Simulation summary

Sn₃SiS₄Se₄ [P1, no. 1]
functional: PBEsol+D3
remark: doubtful: it includes the strain energy of another functional's geometry
mixing enthalpy with respect to P1 SiSSe and P1 SnSSe: -12.75 meV atom⁻¹